At the RPBE//r²SCAN+rVV10 level, the removal of one surface atom as CuF(g) on Cu(110) slab, initially bare, with F surface coverage of 22.3 atoms per square nanometre (0.72 nm² cell) (remark: not checked against measurements; a rebuilt layer, which a real surface needn't reach; an upper bound) shows an energy cost of removal at the easiest site found, with any ligands abstracted from the surface of 1.34 eV. At the ωB97X-D3(BJ) level, gaseous VO(OMe)3⁺ (doublet, cation of: trimethoxooxovanadium) shows a q_Hirshfeld(V) of 0.70 e, a Hirshfeld charge of the lone O atom attached to the central V atom of -0.24 e, a minimum Hirshfeld fragment charge q(OMe) of one methoxo ligand of 0.07 e, a maximum methoxo ligand charge (Hirshfeld) of 0.41 e, a net Hirshfeld spin population at the V site of -0.04 and a Hirshfeld atomic spin population of the lone oxygen atom on the central vanadium of 0.00. At the HSE06 on r²SCAN geometries level, the 108 O atoms in amorphous In-Ga oxide (In:Ga = 1:5) (defect-free, quenched sample 1) (remark: such values missed their lab check; a learned potential made the glass) shows an average magnitude of the ¹⁷O quadrupole coupling constant C_Q over all O atoms of 4.96 MHz, a mean absolute ¹⁷O quadrupolar coupling constant C_Q over the 91 sites coordinated by 3 metal atoms of 5.36 MHz and a mean absolute ¹⁷O quadrupolar coupling constant C_Q over the 16 sites coordinated by 4 metal atoms of 2.60 MHz. At the r²SCAN+rVV10 level, the band of the O-H stretch of hydrogen-bonded OH bonded to Si (one mode per cell) at the reacting site after the step O-MoCl4* + H2O → O-MoCl3(OH)* + HCl (earlier: MoCl5 binds at O-H and loses Cl as HCl) on α-cristobalite SiO2(101) with 4.9 single silanols per nm² (1.6 nm² cell) (remark: such values missed their lab check in r2SCAN+rVV10; the product may have lower forms; rough for a hydrogen-bonded group) shows an anharmonic frequency (Morse estimate) of 3440 cm^-1. At the harmonic free energies on r²SCAN+rVV10//rev-vdW-DF2 level, a layer of adsorbed Cl atoms on Mo/Si-terminated tetragonal MoSi2(110) (1.25 nm² cell) (remark: not checked against measurements; rough, and ignores reactions) shows a steady coverage at thermodynamic equilibrium under 10 Pa Cl2 at 200 °C of 10.4 per nm², a steady coverage at thermodynamic equilibrium under 10 Pa Cl2 at 300 °C of 9.6 per nm² and a steady coverage at thermodynamic equilibrium under 10 Pa Cl2 at 400 °C of 9.6 per nm². According to r²SCAN ΔSCF on r²SCAN+rVV10 geometries, a Ga atom (in C2H6Ga; bonded to 2 C, and to 2 O of the surface) of reacted GaMe3 (split into C2H6Ga (on O) and CH3 (on Mo)) on p(2×1)-O/Mo(110) (0.5 ML, threefold hollow) (coverage 0.89 per nm²) (remark: not checked against measurements; other products may be lower) has a core-level Ga 2p3/2 binding-energy shift (relative to Ga bonded to 3 C in gaseous GaMe3, after adding the adsorbate-free surface's work function) of -0.62 eV, an initial-state part of the Ga 2p3/2 shift (relative to Ga bonded to 3 C in gaseous GaMe3, after adding the adsorbate-free surface's work function) of 1.28 eV and a final-state (screening) part of the Ga 2p3/2 shift (relative to Ga bonded to 3 C in gaseous GaMe3, after adding the adsorbate-free surface's work function) of -1.90 eV. According to a collision-limit estimate on ωB97M(2)//PBE0-D3(BJ), the gas-phase reaction TiCl(NH2)3 → Ti(NH2)3 + Cl (remark: not checked against measurements) has an upper limit of log10 k∞ (k∞ in s⁻¹) at 200 °C of -31.5, an upper limit of log10 k∞ (k∞ in s⁻¹) at 300 °C of -23.0 and an upper limit of log10 k∞ (k∞ in s⁻¹) at 400 °C of -17.1. According to r²SCAN-D4//ωB97X-D3(BJ), the gas-phase reaction MoCl5 + Si(OH)(OSiH3)3 → Mo(OH)Cl4 + SiCl(OSiH3)3 (second reactant: a molecular model of a lone silanol; surface modeled: silica) (remark: not checked against measurements) has an activation enthalpy at 298 K relative to the separated reactants on the doublet surface of 37.6 kJ/mol. According to HSE06 on r²SCAN geometries, the recoil ejection of SiH from the surface of Si(110):H (1 H on each outermost Si) (kick along the outward normal to the group SiH as a whole, which has 3 Si-Si bonds to the surface and whose Si lies 1.22 Å below the highest atom, 1.25 nm² cell at 0 K) (remark: the same calculation in r2SCAN missed its lab check on differences between elements' cohesive energies) has an E_removal (neutral SiH to infinite separation, unrelaxed) of 7.37 eV. According to ωB97X-D3(BJ), gaseous IrH(SiHCl2)(acac)(CO) (acac: acetylacetonate) has a dipole moment of 5.30 D. According to RPBE//rev-vdW-DF2, the reaction Ni(iPr-dad)2(g) + SiH3N(CH3)2(g) → NiSi(s) + CH3NCH2(g) + 10/3 CH3CCH(g) + 2 CH3CN(g) + 2 HCN(g) + 22/3 H2(g) (iPr-dad: 1,4-diisopropyl-1,4-diazabutadiene) (remark: this method missed its lab check, putting depositions too far uphill) has a reaction energy from total electronic energies of 10.69 eV, a Gibbs reaction energy at 200 °C, all gases at 1 bar each of -1.21 eV, a Gibbs reaction energy at 300 °C, all gases at 1 bar each of -3.27 eV and a Gibbs reaction energy at 400 °C, all gases at 1 bar each of -5.34 eV. According to LDA, polar orthorhombic (Pca21) HfO2 with La on 6.25% of the cation sites and compensating vacancies on 1.56% of the O sites ((001) film at -2% biaxial strain, one quasi-random Hf30La2O63 cell, single domain, axis 1 the long one and 3 along the polarization as counted from fluorite) (remark: not checked against measurements) has an elastic constant C44 of 93 GPa, an elastic constant C55 of 96 GPa and an elastic constant C66 of 137 GPa. At the rev-vdW-DF2 level, chlorine transfer from adsorbed bis(cyclopentadienyl)scandium chloride to adsorbed AlH2 giving surface-bound ScCp2 and AlH2Cl on Al3Sc(111) terminated by aluminum and scandium shows a Sc-Cl separation at the saddle point for the dissociating bond of 4.06 angstrom, a Cl-Al separation at the saddle point for the nascent bond of 2.55 angstrom, a ν‡ (magnitude of the imaginary frequency, fixed slab) of 81 cm^-1, a total net Bader charge of the adsorbed species in the TS geometry of -0.53 e and a ΔE_ZPE‡ for the forward reaction of -0.03 eV. According to HSE06 on r²SCAN geometries, an O atom (bonded to 1 In, 1 Ga and 2 Zn; 2.85 Å from the defect) at interstitial H (charge -1; as H on metal; nearest metals Zn at 1.8 Å, In at 1.8 Å, Zn at 3.0 Å, Ga at 3.0 Å and In at 3.0 Å) in a-InGaZnO (In:Ga:Zn = 2:1:2) (remark: such values missed their lab check; a learned potential made the glass; usually not the lowest form at this charge; includes a lasting rearrangement of the glass) has an oxygen-17 quadrupolar coupling C_Q of -1.49 MHz. At the DD-r²SCAN level, a vacancy of O next to interstitial H in wurtzite ZnO (P63mc) (net spin 1 μB at charge +2 and 0 μB at charge +1, in a metastable form at charge +1) (remark: one charge is never the lowest (negative U); the pair isn't bound at some charges; such values missed their lab check) shows a reorganization energy in charge state +2, from the optimized geometry of charge state +1 of 1.17 eV, a Huang–Rhys factor in charge state +2, starting from the geometry of charge state +1 of 72, an effective harmonic phonon energy of the q = +2 potential energy curve in the +2/+1 configuration coordinate diagram of 14 meV, a reorganization energy in charge state +1, from the optimized geometry of charge state +2 of 1.17 eV, a Huang–Rhys factor in charge state +1, starting from the geometry of charge state +2 of 56 and an effective harmonic phonon energy of the q = +1 potential energy curve in the +2/+1 configuration coordinate diagram of 18 meV. At the r²SCAN + transition-state theory with a kT/h prefactor level, defect-free O site near the all-amorphous interface of HfO2 on In2O3 (1.3 Å into the amorphous In2O3 from interface 1, total charge +1, reaction: O-H → H on another O, sought towards the channel's middle) (remark: one path at one site in one model; not checked against measurements) shows a base-10 logarithm of the reverse rate constant (s⁻¹) including zero-point energy at 125 °C of 7.4 and a base-10 logarithm of the reverse rate constant (s⁻¹) including zero-point energy at 400 °C of 9.9. According to r²SCAN, interstitial H at the (211) twin boundary in θ-CuAl2 (one solute atom per 0.74 nm²) (remark: not checked against measurements) has a Rice-Wang change in work of separation per solute atom, solute at its most stable site on either fracture surface (negative if embrittling) of -0.53 eV, an areal change in separation energy caused by the solute, for the most favorable site on either fracture surface of -0.12 J/m^2 and a free-surface segregation energy ΔE_seg^FS in CuAl2, relative to the solute on an interstitial bulk site, for the most stable site on either fracture surface (negative = segregation favored) of -0.66 eV. According to r²SCAN+rVV10, a freestanding ZrO2 membrane with (001) faces and 3 cation layers, derived from the polar oIII polymorph (Pca2_1) (polar axis c, with 1 × (OH⁻ added on the positive face and H⁺ added on the negative face) per 27 Å² cell) (remark: not checked against measurements) has a bond length averaged over cation layer 1 counting inward from the face toward which the polarization points of 2.092 angstrom, a bond length averaged over cation layer 2 counting inward from the face toward which the polarization points of 2.147 angstrom and a bond length averaged over cation layer 3 counting inward from the face toward which the polarization points of 2.111 angstrom. According to r²SCAN on HSE06 geometries, F on C's site in 3C-SiC (F-43m) (3C polytype, charge +2, spin 1/2, about C3v symmetry, nucleus: C with 4 Si at 1.87 to 1.89 Å, 3.57 Å from the atom with the most spin, mean of 3 alike) (remark: probably depends on the cell's size) has a ∫(ρ↑ − ρ↓) dV over the atom's Voronoi cell of 0.002 electrons. At the r²SCAN+rVV10 level, F2 adsorbed on a freestanding MoS2 monolayer with one S vacancy per 16 top-layer S sites (coverage 0.72 per nm², reacted: split into 2 × F (on Mo), 1 F-F bond opened) shows a nonlocal correlation contribution to the adsorption energy (dispersion) of -0.21 eV. At the r²SCAN with HSE06 band edges level, C on N's site in Al7BN8 (Cm) (an ordered alloy, on the 2a site with 1 B + 3 Al neighbours at a mean 1.83 Å) (remark: an unsure finite-size correction; the host's gap may be too narrow; this method missed its lab check) shows an ε(2+/3+) − E_v of 0.67 eV and an E_c − ε(2+/3+) of 4.41 eV. At the a collision-limit estimate on CCSD(T)//PBE0-D3(BJ) level, the gas-phase reaction Ga(Me-amd) → Ga + Me-amd (Me-amd: N,N'-dimethylacetamidinato) (remark: not checked against measurements; the program warned about an electronic state) shows an upper limit of log10 k∞ (k∞ in s⁻¹) at 200 °C of -24.9, an upper limit of log10 k∞ (k∞ in s⁻¹) at 300 °C of -17.7 and an upper limit of log10 k∞ (k∞ in s⁻¹) at 400 °C of -12.6. According to ωB97M-V/SMD//B3LYP-D4 with no outer waters, [Cu(C7H4O3)(H2O)4] in aqueous solution (octahedral, doublet, ligand bound by 1 carboxyl O and 1 phenolic O; ligand, in any protonation state: salicylate) has a Wiberg bond order from Cu to the ligand's phenolic O of 0.29, a Wiberg bond order of the Cu–O(carboxyl) bond of 0.25, a lowest Wiberg index between copper and an aqua ligand of 0.05 and a WBI_max(Cu–OH₂) of 0.14. At the ωB97M-V/SMD//B3LYP-D4 level, the cleavage of the Ge–Ge bond in Ge(GeH3)2(OH)-GeH3 (Ge cluster model) by HF in aqueous solution (3 further explicit waters, etchant at 1 mol/L, direct path with no adduct) (remark: this method missed its lab check; in ωB97M-V/SMD it lies below a neighboring minimum, so is no barrier from that side) shows a ΔG(separated reactants → TS2) at 25 °C (H transfer) of 125.0 kJ/mol. At the HSE06 on r²SCAN geometries level, an H atom (neighbours Zn at 1.79 Å (which has 4 O), In at 1.97 Å (4 O); nearest O at 2.63 and 2.71 Å) at interstitial H (charge -1; as H on metal; nearest metals Zn at 1.8 Å, In at 2.0 Å, Ga at 2.8 Å, Ga at 3.1 Å and In at 3.2 Å) in amorphous InGaZnO4 (remark: such values missed their lab check, which had only other elements; a learned potential made the glass; usually not the lowest form at this charge) shows an electric quadrupole coupling constant C_Q of the ²H nucleus of 0.056 MHz and an electric-field-gradient (EFG) asymmetry η of 0.12. At the r²SCAN+rVV10 level, Ca adatom on free-standing graphene with a tetravacancy (one C and its three nearest neighbours removed) (where it lands) shows a Bader charge on the Ca atom of 1.56 e, a Hirshfeld spin moment of Ca of 0.00 μB, a net spin magnetization of 0 μB and a d_min(Ca–C) of 2.56 angstrom. According to r²SCAN+rVV10//rev-vdW-DF2, the reaction Al(dmap)(CH3)2* → Al(dmap)(CH3)* + CH3* on Al/Ni-terminated NiAl(110) (dmap: 1-dimethylamino-2-propoxide) (remark: the same calculation in rev-vdW-DF2 missed its lab check) has a forward barrier E_a,fwd, referenced to the adsorbed reactant of 0.37 eV and an E_a,app (from the gas-phase reactant) of -1.17 eV. According to HSE06 + Boltzmann transport with a constant mean free path, Zr5GaSn3 intermetallic (P63/mcm, #193) (r2SCAN structure) (remark: the same calculation in r2SCAN missed its lab check; the mean Hall coefficient's sign depends on the scattering that is assumed; may not be converged; so anisotropic that a polycrystal's value can lie far from the mean) has an apparent carrier conc. n_Hall at 295 K (from magnitude of avg. R_H) of 3.05 ×10²² cm⁻³ and a 295 K Hall mobility per nm of MFP of 0.910 cm²/Vs. According to rev-vdW-DF2, the band of the bend of OH bonded to Ga (one mode per cell) at the reacting site after the step H2O(g) → OH* + H* (at two bonded surface atoms (bare Ga and bare N)) on clean GaN(10-10) (1.3 nm² cell) (remark: not checked against measurements; the product may have lower forms) has a per-cell infrared absorption intensity for light polarized normal to the surface of 49 km/mol. At the r²SCAN-D4//ωB97X-D3(BJ) level, the reactant complex of the gas-phase reaction HfCpCl3 + B(OH)(OSiH3)2 → Hf(OB(OSiH3)2)Cl3 + CpH (singlet; second reactant: a molecular model of boron's hydroxyl; surface modeled: silica) (remark: not checked against measurements) shows a ΔH_298 with respect to the isolated reactants of -31.7 kJ/mol. At the ωB97M-V//ωB97X-D3(BJ) level, the reaction MnI(CO)4(g) + e⁻ → MnI(CO)3⁻(g) + CO(g) (remark: not checked against measurements; the double hybrid and the other functionals disagree) shows a thermodynamic threshold energy at 0 K of -1.01 eV. According to HSE06-D3(BJ)//r²SCAN+rVV10, the reaction C6H11O* + H2O → C6H12O + OH* at a full inhibitor layer of 3-hexyne (bound by hexyne + H* → C6H11*; 2.8 per nm²) on Cu2O(100) with 5.6 bridging OH/nm² (model of native copper oxide) (1.43 nm² cell) (remark: r2SCAN+rVV10 missed its lab check on layers' densities and losses; the adsorbed and transition states count from slightly different forms of the surface; the reference surface relaxed to a lower form) has an activation barrier from the adsorbed state of 0.91 eV.